Computed values

Within rev-vdW-DF2, NH3 adsorbed on the Ru(0001) surface precovered with 5.9 × 10^14 NH/cm² (A = 1.02 nm²) (remark: this method missed its lab check on clean surfaces) is found to have an adsorption energy (negative if bound) of -0.93 eV and a change in adsorption energy from the clean surface (positive if weaker) of 0.26 eV.

Si(OEt)4 adsorbed on bare bixbyite Y2O3(111) (molecular adsorption, coverage 0.52 nm⁻²) was studied in ωB97M-V//r2SCAN+rVV10 (remark: not checked against measurements), where its adsorption energy (negative if bound) equals -3.16 eV.

Within rev-vdW-DF2, Pt(MeCp)Me3 adsorbed on bare Pt(111) (molecular adsorption, coverage 0.94 nm⁻²) (remark: the same calculation in r2SCAN+rVV10 missed its lab check; partly dissociated, with a bond stretched by over 18%) is found to have an adsorption energy (negative if bound) of -1.30 eV.

PCl3 adsorbate on a bare silicon (100) substrate, p(2×2) buckled-dimer surface (molecular adsorption, coverage 0.85 nm⁻²) was studied in rev-vdW-DF2//r2SCAN+rVV10 (remark: the same calculation in r2SCAN+rVV10 missed its lab check; at best metastable, as a reacted form is lower in r2SCAN+rVV10), where its adsorption energy (negative if bound) equals -0.92 eV.

Within rev-vdW-DF2//r2SCAN+rVV10, SF4 adsorbed on fluorinated monoclinic HfO2(-111), with 18.3 F per nm² (coverage 0.76 per nm², intact) (remark: not checked against measurements; partly dissociated, with a bond stretched by over 18%; the surface is metastable, as it has a lower form; at best metastable, as a reacted form is lower in r2SCAN+rVV10; a bond of the surface opens) is found to have an adsorption energy (negative if bound) of -0.73 eV.

Within r2SCAN+rVV10, AlMe2(OiPr) adsorbed on amorphous SiO2 with 4.1 OH per nm² (molecular adsorption, coverage 0.69 nm⁻²) (remark: this method missed its lab check; one small patch, and a learned potential made the glass; counts from the monomer, though the vapour can be largely dimers; the surface is metastable, as it has a lower form; at best metastable, as a reacted form is lower in r2SCAN+rVV10) is found to have an adsorption energy (negative if bound) of -1.89 eV.

Within r2SCAN+rVV10, MeOH adsorbed on hydroxylated α-Al2O3(0001), with 15.3 bridging OH per nm² (molecular adsorption, coverage 0.73 nm⁻²) (remark: not checked against measurements) is found to have an adsorption energy (negative if bound) of -0.73 eV.

SiCl2 adsorbed on the hydrogen-terminated Si0.5Ge0.5(100) surface with a (2×1) dimer reconstruction and a single H on each dimer atom (molecular adsorption, coverage 0.82 nm⁻²) was studied in rev-vdW-DF2//r2SCAN+rVV10 (remark: not checked against measurements; one random arrangement of the alloy; at best metastable, as a reacted form is lower in r2SCAN+rVV10), where its adsorption energy (negative if bound) equals -0.63 eV.